Calculated properties

Ta4InC2S (P-6m2) / r²SCAN / Drude plasma frequency: 4.78 eV / RMS Fermi velocity: 6.20 ×10⁵ m/s / ρ·λ: 14.3 ×10⁻¹⁶ Ω m² / minimum plasma energy ħω_p: 2.40 eV / maximum Drude plasma frequency: 5.61 eV / resistivity × MFP along the best axis: 10.7 ×10⁻¹⁶ Ω m²
TaPt3 (P63/mmc) / r²SCAN / Drude plasma frequency: 3.52 eV / RMS Fermi velocity: 4.05 ×10⁵ m/s / ρ·λ: 17.8 ×10⁻¹⁶ Ω m² / minimum plasma energy ħω_p: 3.38 eV / maximum Drude plasma frequency: 3.79 eV / resistivity × MFP along the best axis: 16.0 ×10⁻¹⁶ Ω m²
SmMn7O12 (Im-3) / r2SCAN+U / Drude plasma frequency: 2.44 eV / RMS Fermi velocity: 3.94 ×10⁵ m/s / ρ·λ: 35.7 ×10⁻¹⁶ Ω m² / degree of spin polarization of the current: 100 %
Fe₂CoPdPt₄ (P4mm) / r²SCAN / Drude plasma frequency: 6.33 eV / RMS Fermi velocity: 5.36 ×10⁵ m/s / ρ·λ: 7.99 ×10⁻¹⁶ Ω m² / minimum plasma energy ħω_p: 4.85 eV / maximum Drude plasma frequency: 6.96 eV / resistivity × MFP along the best axis: 6.28 ×10⁻¹⁶ Ω m²
CuNi₃Se₆ (R3) / r²SCAN / Drude plasma frequency: 3.15 eV / RMS Fermi velocity: 3.68 ×10⁵ m/s / ρ·λ: 19.7 ×10⁻¹⁶ Ω m² / minimum plasma energy ħω_p: 2.97 eV / maximum Drude plasma frequency: 3.23 eV / resistivity × MFP along the best axis: 18.6 ×10⁻¹⁶ Ω m²
Ni7Al3 (C2/m) / r²SCAN / Drude plasma frequency: 2.72 eV / RMS Fermi velocity: 2.45 ×10⁵ m/s / ρ·λ: 18.8 ×10⁻¹⁶ Ω m² / minimum plasma energy ħω_p: 2.37 eV / maximum Drude plasma frequency: 3.16 eV / resistivity × MFP along the best axis: 15.7 ×10⁻¹⁶ Ω m²
NiPd₆Sn (P4/mmm) / r²SCAN / Drude plasma frequency: 3.41 eV / RMS Fermi velocity: 2.74 ×10⁵ m/s / ρ·λ: 13.9 ×10⁻¹⁶ Ω m² / minimum plasma energy ħω_p: 3.40 eV / maximum Drude plasma frequency: 3.42 eV / resistivity × MFP along the best axis: 13.3 ×10⁻¹⁶ Ω m²
RhIr (C2/m) / r²SCAN / Drude plasma frequency: 8.33 eV / RMS Fermi velocity: 6.21 ×10⁵ m/s / ρ·λ: 4.67 ×10⁻¹⁶ Ω m² / minimum plasma energy ħω_p: 6.90 eV / maximum Drude plasma frequency: 9.04 eV / resistivity × MFP along the best axis: 3.91 ×10⁻¹⁶ Ω m²